First-principles data

formula  system  theory  remark  Ea from the adsorbed reactant [eV]  difference in gas-referenced transition-state energy between the covered and clean surfaces (covered − clean) [eV]
reaction Al(N(CH3)2)3* → Al(N(CH3)2)2* + N(CH3)2* on Al/Ni-terminated NiAl(110) precovered with 1.2 iPr-amd per nm²  1.64 nm² cell, iPr-amd: N,N'-diisopropylacetamidinate  rev-vdW-DF2  this method missed its lab check on clean surfaces' barriers  0.82  1.05